Simulation summary

an O vacancy with added 2 H near the interface of monoclinic HfO2(001) on amorphous SiO2, 5.9 Å into the monoclinic HfO2 from interface 1 / HSE06 (remark: one site in one model; its depth differs with its charge; this method missed its lab check) / a$_{iso}$ (177Hf, atom with the most spin, q = -3) 4.3 MHz